First-principles data

r²SCAN with HSE06 band edges predicts that interstitial manganese in rutile titanium dioxide (optimal growth conditions for doping, Mn at -0.65 eV on a chemical-potential scale where the pure element is 0) (remark: a lower state may be missing; not checked against measurements) has a formation energy with Fermi level at valence band top (charge +6) of -10.20 eV, a formation energy with Fermi level at valence band top (charge +5) of -9.58 eV, a formation energy with Fermi level at valence band top (charge +4) of -9.62 eV, a formation energy with Fermi level at valence band top (charge +3) of -7.29 eV, a formation energy with Fermi level at valence band top (charge +2) of -4.59 eV and a formation energy with Fermi level at valence band top (charge +1) of -1.43 eV.
r²SCAN+rVV10 predicts that MoO2Cl2 adsorbed on a full inhibitor layer of CF3COOH (bound by CF3COOH + OH* → C2O2F3* + H2O; 3.4 per nm²), less one molecule per cell, on amorphous SiO2 surface bearing 4.1 OH groups per nm² (1.45 nm² periodic slab model) (remark: not checked against measurements; one patch of a glass that a learned potential made; the slab has a lower form) has a molecular adsorption energy (negative if bound) of -0.73 eV.
ωB97X-D3(BJ) predicts that gaseous Zr(OEt)2⁻ (doublet, anion of: diethoxozirconium) has a Zr-O distance (center to ligand) of 1.981 Å and a O-Zr-O angle of 179 degrees.
PBEsol on r²SCAN+rVV10 geometries predicts that NaTaO3 in its perovskite form ((001) film at -3% biaxial strain, space group Pna21, pseudocubic axes a ≤ b) (remark: this method missed its lab check) has an optical permittivity along a of 5.22, an optical permittivity along b of 5.22 and an optical permittivity along c of 5.17.